Simulation summary

## interstitial hydrogen in low-density amorphous InGaZnO₄ (4.75 g/cm³), structure 3, 168 atoms per cell
DD-PBE0 results
remark: a learned potential made the glass; not checked against measurements
+1/-1 charge-state transition level measured downward from the CBM (each charge at its preferred site, non-hydride configurations excluded at -1): 0.02 eV
energy separation EC − ET for the +1/-1 transition between the lowest-energy sites of the two charge states: 0.13 eV